LDA predicts that hexagonal-diamond Ge (space group P6₃/mmc) (initial structure: lonsdaleite) has an E − E(diamond structure) of 17.82 meV per atom.